Calculated properties

1. ordered Mg$_{0.5}$Cd$_{0.5}$Te (R3m), (11$\bar{2}$0) surface, d$_{slab}$ = 9.2 Å: HSE06 theoretical lowest direct bandgap 2.692 eV